Relaxed structures from a DFT study of CH3CHCHC adsorbed on Al/Cu-terminated θ-CuAl2(101)

They can include metastable forms and reference structures, such as a clean host or a free molecule. Learned potentials proposed many of the starting structures, and made any amorphous part.

A slab (Al48C4Cu24H5), relaxed in rev-vdW-DF2 with the first 30 atoms held:
81
Lattice="12.0884 0 0 -3.0221 11.6434 0 0 0 22.5" pbc="T T F"
Al 3.979 2.763 6
Al 10.023 2.763 6
Al 0.957 6.644 6
Al 7.001 6.644 6
Al -2.065 10.525 6
Al 3.979 10.525 6
Cu 0 1.254 6.348
Cu 6.044 1.254 6.348
Cu 3.022 5.135 6.348
Cu 9.066 5.135 6.348
Cu 0 9.016 6.348
Cu 6.044 9.016 6.348
Al 0.957 3.626 6.696
Al 7.001 3.626 6.696
Al 3.979 7.507 6.696
Al 10.023 7.507 6.696
Al 0.957 11.388 6.696
Al 7.001 11.388 6.696
Al 2.065 1.235 7.896
Al 8.11 1.235 7.896
Al -0.957 5.116 7.896
Al 5.088 5.116 7.896
Al 2.065 8.997 7.896
Al 8.11 8.997 7.896
Cu 3.022 3.607 8.244
Cu 9.066 3.607 8.244
Cu 0 7.488 8.244
Cu 6.044 7.488 8.244
Cu 3.022 11.369 8.244
Cu 9.066 11.369 8.244
Al 5.048 2.075 8.58
Al 11.125 2.091 8.593
Al 8.059 5.936 8.572
Al 2.038 5.963 8.594
Al -0.99 9.834 8.603
Al 5.095 9.857 8.617
Al 6.989 3.559 9.744
Al 10.031 7.426 9.688
Al 0.972 11.324 9.73
Al 0.969 3.566 9.771
Al 3.975 7.441 9.756
Al 7.037 11.363 9.758
Cu 2.978 2.001 10.143
Cu 9.052 2.063 10.134
Cu -0.01 5.933 10.143
Cu 5.958 5.887 10.117
Cu 3.031 9.801 10.138
Cu 9.056 9.779 10.193
Al 7.015 0.509 10.481
Al 3.928 4.338 10.518
Al 6.932 8.24 10.498
Al 0.972 8.299 10.473
Al 0.949 0.405 10.577
Al 10.06 4.403 10.553
Al 5.02 1.946 11.648
Al 7.959 5.692 11.594
Al 11.077 1.999 11.656
Al 2.012 5.887 11.703
Al 5.039 9.816 11.714
Al -0.958 9.7 11.822
Cu 8.914 7.918 11.854
Cu 3.042 0.389 12.039
Cu 9.057 0.467 12.018
Cu 5.966 4.249 12.033
Cu 3.058 8.194 12.033
Cu 0.042 4.304 12.059
Al 1.652 2.476 12.336
Al 7.69 2.537 12.339
Al 4.675 6.377 12.338
Al 1.762 10.35 12.307
Al 7.749 10.385 12.315
Al -0.882 6.601 12.401
C -1.6 8.314 13.13
C 9.358 8.545 13.924
C 8.716 9.873 14.1
H -2.607 10.675 14.084
H 8.896 7.731 14.506
H 6.996 9.236 15.283
C 7.788 10.002 15.305
H 7.293 10.984 15.329
H 8.343 9.879 16.25

A slab (Al48C4Cu24H5), relaxed in rev-vdW-DF2 with the first 30 atoms held:
81
Lattice="12.0884 0 0 -3.0221 11.6434 0 0 0 22.5" pbc="T T F"
Al 3.979 2.763 6
Al 10.023 2.763 6
Al 0.957 6.644 6
Al 7.001 6.644 6
Al -2.065 10.525 6
Al 3.979 10.525 6
Cu 0 1.254 6.348
Cu 6.044 1.254 6.348
Cu 3.022 5.135 6.348
Cu 9.066 5.135 6.348
Cu 0 9.016 6.348
Cu 6.044 9.016 6.348
Al 0.957 3.626 6.696
Al 7.001 3.626 6.696
Al 3.979 7.507 6.696
Al 10.023 7.507 6.696
Al 0.957 11.388 6.696
Al 7.001 11.388 6.696
Al 2.065 1.235 7.896
Al 8.11 1.235 7.896
Al -0.957 5.116 7.896
Al 5.088 5.116 7.896
Al 2.065 8.997 7.896
Al 8.11 8.997 7.896
Cu 3.022 3.607 8.244
Cu 9.066 3.607 8.244
Cu 0 7.488 8.244
Cu 6.044 7.488 8.244
Cu 3.022 11.369 8.244
Cu 9.066 11.369 8.244
Al 5.043 2.077 8.591
Al 11.13 2.089 8.598
Al 2.054 5.966 8.593
Al 8.081 5.959 8.614
Al -0.973 9.827 8.587
Al 5.072 9.85 8.58
Al 3.999 7.465 9.743
Al 0.97 11.318 9.727
Al 0.972 3.601 9.776
Al 6.986 3.557 9.758
Al 10.031 7.442 9.774
Al 7.017 11.312 9.76
Cu 9.019 2.022 10.115
Cu -0.015 5.94 10.123
Cu 3.018 9.808 10.13
Cu 2.994 2.067 10.19
Cu 5.999 5.917 10.158
Cu 9.065 9.781 10.152
Al 0.997 0.426 10.495
Al 6.989 0.493 10.501
Al 9.925 4.434 10.45
Al 1.001 8.24 10.498
Al 7.043 8.238 10.511
Al 3.834 4.448 10.591
Al 11.03 1.924 11.568
Al 5.035 1.994 11.645
Al 5.079 9.762 11.629
Al 8.076 5.916 11.732
Al -0.989 9.717 11.68
Cu -0.233 4.226 11.902
Al 1.935 6.041 11.915
Cu 3.059 0.365 11.982
Cu 9.062 0.415 12.026
Cu 6.045 4.311 12.029
Cu 3.103 8.253 12.026
Cu 9.116 8.172 12.07
Al 1.601 2.431 12.292
Al 7.694 2.51 12.335
Al 4.694 6.436 12.338
Al 1.712 10.299 12.34
Al 7.717 10.277 12.345
Al -0.962 6.807 12.427
C 0.471 5.646 13.241
H 2.544 4.037 14.02
C 0.432 4.448 13.959
C 1.584 3.486 14.076
H -0.449 4.177 14.563
H 2.384 1.886 15.328
H 0.611 1.983 15.329
C 1.535 2.584 15.307
H 1.563 3.18 16.235

A slab (Al48C4Cu24H5), relaxed in rev-vdW-DF2 with the first 30 atoms held:
81
Lattice="12.0884 0 0 -3.0221 11.6434 0 0 0 22.5" pbc="T T F"
Al 3.979 2.763 6
Al 10.023 2.763 6
Al 0.957 6.644 6
Al 7.001 6.644 6
Al -2.065 10.525 6
Al 3.979 10.525 6
Cu 0 1.254 6.348
Cu 6.044 1.254 6.348
Cu 3.022 5.135 6.348
Cu 9.066 5.135 6.348
Cu 0 9.016 6.348
Cu 6.044 9.016 6.348
Al 0.957 3.626 6.696
Al 7.001 3.626 6.696
Al 3.979 7.507 6.696
Al 10.023 7.507 6.696
Al 0.957 11.388 6.696
Al 7.001 11.388 6.696
Al 2.065 1.235 7.896
Al 8.11 1.235 7.896
Al -0.957 5.116 7.896
Al 5.088 5.116 7.896
Al 2.065 8.997 7.896
Al 8.11 8.997 7.896
Cu 3.022 3.607 8.244
Cu 9.066 3.607 8.244
Cu 0 7.488 8.244
Cu 6.044 7.488 8.244
Cu 3.022 11.369 8.244
Cu 9.066 11.369 8.244
Al 5.075 2.091 8.577
Al 11.1 2.081 8.564
Al 2.016 5.941 8.566
Al 8.116 5.97 8.624
Al 5.045 9.841 8.605
Al -0.966 9.852 8.584
Al 0.967 3.55 9.704
Al 3.985 7.412 9.71
Al 7.01 3.56 9.752
Al 10.05 7.49 9.774
Al 0.954 11.347 9.76
Al 7.01 11.334 9.754
Cu 9.05 2.037 10.136
Cu 3.015 2.051 10.123
Cu 6.024 5.911 10.139
Cu 9.048 9.814 10.123
Cu -0.033 5.94 10.188
Cu 2.947 9.793 10.175
Al 0.984 0.528 10.471
Al 6.998 0.514 10.482
Al 4.046 4.322 10.466
Al 10.014 4.342 10.496
Al 6.901 8.29 10.478
Al 0.962 8.205 10.62
Al 11.091 1.97 11.62
Al 2.08 5.781 11.553
Al 5.046 1.969 11.669
Al 8.007 5.832 11.67
Al 5.01 9.844 11.675
Cu 8.905 8.159 11.947
Cu 9.093 0.443 12.027
Cu 3.036 0.483 12.02
Cu 0.024 4.256 11.955
Cu 6.064 4.258 12.032
Cu 3.213 8.139 11.968
Al -1.335 9.983 11.957
Al 1.681 2.533 12.334
Al 7.715 2.506 12.338
Al -1.455 6.356 12.272
Al 1.61 10.289 12.333
Al 4.691 6.283 12.371
Al 7.687 10.29 12.354
C 0.174 8.821 12.501
C 0.19 7.811 13.476
H 1.156 7.307 13.674
C -0.907 7.222 14.173
H -1.789 7.863 14.302
H 0.19 5.579 15.078
C -0.656 6.245 15.303
H 10.552 5.615 15.495
H -0.428 6.785 16.238

A slab (Al48C4Cu24H5), relaxed in rev-vdW-DF2 with the first 30 atoms held:
81
Lattice="12.0884 0 0 -3.0221 11.6434 0 0 0 22.5" pbc="T T F"
Al 3.979 2.763 6
Al 10.023 2.763 6
Al 0.957 6.644 6
Al 7.001 6.644 6
Al -2.065 10.525 6
Al 3.979 10.525 6
Cu 0 1.254 6.348
Cu 6.044 1.254 6.348
Cu 3.022 5.135 6.348
Cu 9.066 5.135 6.348
Cu 0 9.016 6.348
Cu 6.044 9.016 6.348
Al 0.957 3.626 6.696
Al 7.001 3.626 6.696
Al 3.979 7.507 6.696
Al 10.023 7.507 6.696
Al 0.957 11.388 6.696
Al 7.001 11.388 6.696
Al 2.065 1.235 7.896
Al 8.11 1.235 7.896
Al -0.957 5.116 7.896
Al 5.088 5.116 7.896
Al 2.065 8.997 7.896
Al 8.11 8.997 7.896
Cu 3.022 3.607 8.244
Cu 9.066 3.607 8.244
Cu 0 7.488 8.244
Cu 6.044 7.488 8.244
Cu 3.022 11.369 8.244
Cu 9.066 11.369 8.244
Al 5.044 2.078 8.592
Al 11.127 2.088 8.593
Al 2.052 5.963 8.593
Al 8.086 5.961 8.612
Al -0.97 9.829 8.588
Al 5.071 9.85 8.579
Al 3.995 7.467 9.735
Al 0.971 11.318 9.728
Al 0.967 3.6 9.773
Al 6.988 3.556 9.755
Al 10.031 7.444 9.773
Al 7.016 11.311 9.759
Cu 9.015 2.02 10.113
Cu -0.013 5.942 10.124
Cu 3.018 9.806 10.133
Cu 2.995 2.07 10.193
Cu 6.003 5.918 10.151
Cu 9.067 9.785 10.151
Al 9.921 4.435 10.447
Al 0.994 0.437 10.505
Al 6.99 0.49 10.502
Al 1.005 8.234 10.502
Al 7.047 8.241 10.509
Al 3.839 4.449 10.597
Al 11.031 1.929 11.556
Al 5.041 1.999 11.642
Al 5.079 9.758 11.633
Al 8.082 5.922 11.733
Al -0.987 9.726 11.679
Cu -0.241 4.231 11.894
Al 1.942 6.021 11.93
Cu 3.064 0.372 11.983
Cu 9.063 0.414 12.025
Cu 6.055 4.318 12.023
Cu 3.096 8.247 12.027
Cu 9.124 8.174 12.069
Al 1.622 2.465 12.3
Al 7.696 2.511 12.335
Al 4.73 6.474 12.319
Al 1.714 10.3 12.343
Al 7.721 10.279 12.345
Al -0.924 6.842 12.423
C 0.474 5.634 13.251
C 0.331 4.438 13.958
C 1.414 3.387 14.14
H 3.177 4.696 14.151
H -0.589 4.247 14.532
H 1.005 2.577 14.77
H 3.465 3.089 14.839
C 2.72 3.895 14.754
H 2.542 4.308 15.762
